Computed values

Cu2AlS3 (Imm2), (011) surface, ending in Cu over S and Al and, on the other side, ending in S over Cu, S and Al by DFT (r2SCAN) -> mean surface energy 0.55 J/m², mean tensile surface stress averaged over directions -0.2 N/m
ScYSb(101) (P4/nmm, no. 129), terminated by Y over Y and, on the other side, terminated by Sc over Sb by DFT (r2SCAN) -> mean surface energy 1.29 J/m², mean tensile surface stress averaged over directions 0.7 N/m
Ti4Pd3CaO12(310) (Im-3, no. 204), terminated by O over 2 Ti (out of Pd2Ti2) and O and, on the other side, terminated by 2 Pd (out of Pd2Ti2) over 3 O by DFT (r2SCAN) -> mean surface energy 1.11 J/m², mean tensile surface stress averaged over directions 1.6 N/m
V7Al45 (C2/m), (100) surface, ending in half a plane of Al over Al, V2Al2, 2 Al, 2 Al, 2 Al, Al, VAl, Al, 2 Al, 2 Al, 2 Al, V2Al2, Al, 2 Al and 2 Al and, on the other side, ending in half a plane of Al over 2 Al, 2 Al, 2 Al, 3 Al, Al, 2 V, Al, 3 Al, 2 Al, 2 Al, 2 Al, 2 Al and Al by DFT (r2SCAN) -> mean surface energy 1.46 J/m², mean tensile surface stress averaged over directions 1.8 N/m
LuAgPb (P-62m), (0001) surface, ending in Ag3Pb2 over Lu3Pb and, on the other side, ending in Lu3Pb over Ag3Pb2 by DFT (r2SCAN) -> mean surface energy 1.18 J/m², mean tensile surface stress averaged over directions 1.6 N/m
Ti11Se4 (C2/m), (001) surface, ending in Se over Ti and, on the other side, ending in 2 Ti over Se by DFT (r2SCAN) -> mean surface energy 1.25 J/m², mean tensile surface stress averaged over directions 0.0 N/m
TeSe(11-1) (P1, no. 1), terminated by half a plane of Se over Te, Te, Se and Se and, on the other side, terminated by half a plane of Se over Te by r2SCAN+rVV10 -> mean surface energy 0.30 J/m², mean tensile surface stress averaged over directions 0.4 N/m
In8IrSr2(101) (P4/mmm, no. 123), terminated by In over In and Sr and, on the other side, terminated by In over Sr by DFT (r2SCAN) -> mean surface energy 0.74 J/m², mean tensile surface stress averaged over directions 0.8 N/m
CuNi3Ca2Si2(0001) (P3m1, no. 156), terminated by Ca over Ni and, on the other side, terminated by Cu over Si by DFT (r2SCAN) -> mean surface energy 1.05 J/m², mean tensile surface stress averaged over directions 0.5 N/m
InAl7N8 (Cm), (021) surface, ending in Al4N3 over N and, on the other side, ending in InAl3N4 over N by DFT (r2SCAN) -> mean surface energy 2.13 J/m², filled surface states above valence top 0.59 eV, empty surface states below conduction bottom 1.39 eV, mean tensile surface stress averaged over directions -1.4 N/m
NbGd3O7(110) (C2221, no. 20), terminated by O over 2 O and, on the other side, terminated by O over O, O and O by DFT (r2SCAN) -> mean surface energy 1.04 J/m², filled surface states above valence top 0.47 eV, mean tensile surface stress averaged over directions 1.7 N/m
Ga6RhCoBa2(10-11) (R-3m, no. 166), terminated by Rh over Ga and, on the other side, terminated by Ga over 2 Ga by DFT (r2SCAN) -> mean surface energy 1.00 J/m², mean tensile surface stress averaged over directions 0.4 N/m
ZnCaGe(0001) (P63/mmc, no. 194), terminated by ZnGe over Ca and, on the other side, terminated by Ca over ZnGe by DFT (r2SCAN) -> mean surface energy 1.29 J/m², mean tensile surface stress averaged over directions 0.7 N/m
η-Fe3Nb3N(111), terminated by 3 Fe over 3 Nb and, on the other side, terminated by 3 Nb over FeN3 by DFT (r2SCAN) -> mean surface energy 2.39 J/m², mean tensile surface stress averaged over directions 2.5 N/m
InY3N(111) (Pm-3m, no. 221), terminated by N over Y3In and, on the other side, terminated by Y3In over N by DFT (r2SCAN) -> mean surface energy 1.49 J/m², mean tensile surface stress averaged over directions 0.2 N/m
FeSi-type GaPd(111), terminated by Ga over Pd and, on the other side, terminated by 3 Pd over 3 Ga by DFT (r2SCAN) -> mean surface energy 1.37 J/m², mean tensile surface stress averaged over directions 0.8 N/m